Within rev-vdW-DF2//r2SCAN+rVV10, the reaction O-MoCl4* + H2O2 → O-MoCl3(OOH)* + HCl (co-reactant's ligand exchange; following O-H* + MoCl5 → O-MoCl4* + HCl; the grafted Mo is bonded to one O of the surface) on OH-terminated α-cristobalite SiO<sub>2</sub>(101), 4.9 single SiOH/nm² (1.63 nm² surface cell) (remark: not checked against measurements) is found to have an adsorption energy before reaction (negative if bound) of -1.00 eV and a reaction energy (from the separated reactants to the separated products, at the best site found) of -0.37 eV.